CaB6 (110) [Pm-3m, no. 221], 8.8 Å thick film; r2SCAN meta-GGA; workfunction 5.15 eV; vs lab value: CaB6 (Pm-3m): work function = 2.86 eV (Richardson constant 2.6 A/cm2K2)
HfVO4 (010) [Cmmm, no. 65], 10.0 Å thick film; DFT (PBE); workfunction 4.99 eV